Al3 C3 Y2 Zr4 [C2/c, #15] | r2SCAN | n(Y 4d) per atom summed over filled states 1.9 | n(Zr 4d) per atom summed over filled states 2.9 | occupied Zr 4d band center relative to the Fermi level -2.38 eV | n(Al 3p) per atom summed over filled states 2.4 | occupied Al 3p band center relative to the Fermi level -2.22 eV | n(C 2p) per atom summed over filled states 3.3
Ag1 Ca2 Si1 [P2_1/m, #11] | r2SCAN | nearest-neighbour Ag–Si distance 2.64 Å | nearest-neighbour Ca–Ag distance 3.01 Å
Lu2 O7 Si2 [C2/m, #12] | r2SCAN | bulk modulus B0 160 GPa
Ga1 Ir1 Ti4 [C2/m, #12] | r2SCAN | unscreened Drude plasma energy 3.31 eV | lowest principal unscreened plasma frequency 2.42 eV | lowest plasmon excitation energy 15.64 eV | solar absorptance of an opaque sample 42 % | fraction of daylight transmitted by a 10-nm-thick film 17 % | spectral width of the indefinite-permittivity range 0.00 eV
4H-SnS2 [P6_3mc, #186] | r²SCAN+rVV10 | electron DOS mass mde 0.95 m_0 | effective density of states at the conduction band edge at room temperature 2.3e+19 cm⁻³ | energy offset of the second conduction band from the first 0.31 eV | hole mass 1.4 m_0 | density of states effective mass of holes 6.4 m_0 | hole effective density of states (Nv) at room temperature 4e+20 cm⁻³
Br1 Cl3 K2 Pd1 [Amm2, #38] | r²SCAN+rVV10 | n(Cl 3p) per atom summed over filled states 5.6 | occupied Cl 3p band centre relative to the VBM -2.44 eV
Al4 Ni1 Rh5 [P4/mmm, #123] | r2SCAN | volume per atom 13.1 Å³/atom
C14H14S2 [P2_1, #4] | r²SCAN+rVV10 | nearest-neighbour C–H distance 1.08 Å | closest C–C contact distance 1.39 Å | nearest-neighbour C–S distance 1.78 Å
F6 Ga1 Na1 Tl2 [Fm-3m, #225] | r2SCAN | calculated SOC-corrected minimum direct gap 4.66 eV
C6H5O2N [P-1, #2] | r²SCAN+rVV10 | mean net atomic charge of C from Bader analysis 0.46 e | mean net atomic charge of H from Bader analysis 0.21 e | mean net atomic charge of O from Bader analysis -1.24 e | mean net atomic charge of N from Bader analysis -1.34 e
Au1 Pd3 Sb4 Sr2 [P-4m2, #115] | r2SCAN | real part ε1 of the complex permittivity for 633 nm light -4.2 | imaginary permittivity ε″ at 633 nm 7.9
BaLaAg10 [Pmmm] | r2SCAN | C11 122 GPa | C12 59.4 GPa | C13 54.8 GPa | C22 91.9 GPa | C23 53.8 GPa | C33 95.1 GPa